Within r2SCAN, the (10-10) face of GeSi (R-3m) (slab thickness 4.6 Å, H-passivated) is found to have a CBM depth below vacuum of 3.01 eV.
Within PBE0, the (11-20) face of Pb₅SSe₂Te₂ (R3m) (4.4 Å thick film) is found to have a theoretical Eg (direct) of 2.620 eV.
Within r2SCAN+D3(BJ), the (10-10) face of N₃Sc₂V (P-3m1) (10.7 Å thick film) is found to have a WF of 2.93 eV.
Neutral V_W in D019 Co₃W (P6₃/mmc) (in the tungsten-rich limit, using a cell of 24 atoms) was studied in PBEsol, where its E_form equals 3.95 eV.
La2YScO6 (Cm) was studied in r2SCAN, where its ΔEf equals -3.67 eV/atom.
MoNbSe₃Te (P3m1) was studied in PBE+D3(BJ), where its theoretical band-gap energy equals 0.00 eV.
An isolated sheet of SSeSn₂ was studied in rSCAN, where its theoretical band-gap energy equals 1.24 eV.
Within HSE06, the (110) face of zirconium titanate (C2/m) (11.0 Å thick film) is found to have an E_vac − E_VBM of 8.07 eV.
Within r2SCAN, Ru₂TiW (P4/mmm) is found to have a N(E) within ~0.2 eV of EF of 0.653 states/eV per atom and a ⟨vF⟩ of 4.806 10⁵ m/s.
Within MACE-MPA-0 (machine-learned potential), O₁₂Pb₂SnSr₂Ti₂Zr (I4mm) is found to have a ΔEf of -2.67 eV/atom.
Within PBEsol, the (110) face of GeSi₃ (Cmcm) (slab thickness 6.3 Å, H-passivated) is found to have an E_vac − E_VBM of 4.79 eV.
Within optB88-vdW, the (10-10) face of GaIn₅N₆ (P31m) (10.4 Å thick film) (remark: doubtful: it includes the strain energy of another functional's geometry) is found to have a surface energy per unit area of 1.58 J/m2.
Within PBE, Bi_Te (site 4 of 8) in MoTe₄W (Pm) (on 1 of 16 sublattice sites) (remark: doubtful: it includes the strain energy of another functional's geometry) is found to have a substitution energy E_sub of 1.05 eV.
Within PBEsol, the (001) face of Cr₂S₄Ti (C2/m) (10.6 Å thick film) is found to have a N(E) within ~0.2 eV of EF of 0.703 states/eV per atom, a near-EF spin polarization of 26.59 % and a maximum atom-resolved spin moment of 1.330 μ_B.
The (100) surface of Ni3Fe (I4/mmm) (7.0 Å film) was studied in PBEsol, where its net magnetic moment μ equals 1.23 μ_B/atom.
Within HSE06@PBE, the (010) face of Al₂GaSb₃ (Imm2) (19.6 Å thick film) is found to have a CBM depth below vacuum of 3.83 eV.
BaAg2As2 (I4/mmm) was studied in PBE, where its N(E) within ~0.4 eV of EF equals 0.348 states/eV per atom.
Bi_S in SSe₃TaW (P3m1) (on 1 of 4 sublattice sites) was studied in rev-vdW-DF2, where its lattice parameter a equals 3.324 Å, its c-axis lattice parameter equals 13.35 Å, its average distance from the dopant site to its 3 nearest neighbors equals 2.993 Å and its ΔV/V (per-atom volumes) equals 3.091 %.
A neutral N vacancy in wurtzite GaN (P63mc) (36-atom cell) was studied in r2SCAN (remark: doubtful: the moment doesn't fit the electron count, so bands are partly filled on this k-mesh), where its net spin magnetic moment per cell equals 0.556 μ_B and its maximum atom-resolved spin moment equals 0.053 μ_B.
rock-salt lanthanum monosulfide (Fm-3m) was studied in optB88-vdW, where its N(E) within ~0.4 eV of EF equals 0.507 states/eV per atom.
Ge₄Mo₃Si₄Ta (I4mm) was studied in MACE-MPA-0 (machine-learned potential), where its bulk modulus K equals 185 GPa.
Within PBE, the (001) face of CoGePdSi (P2₁) (9.4 Å thick film) is found to have a WF of 4.56 eV.
Neutral V_Ga in hexagonal GaInO₃ (30-atom simulation cell) was studied in PBE+D3(BJ), where its net spin magnetic moment per cell equals 3 μ_B and its maximum atom-resolved spin moment equals 0.496 μ_B.
C substituting for N (site 5 of 8) in GeSi2N4 (Pm) (1 in 16) was studied in PBE, where its net spin magnetic moment per cell equals 1 μ_B and its maximum atom-resolved spin moment equals 0.351 μ_B.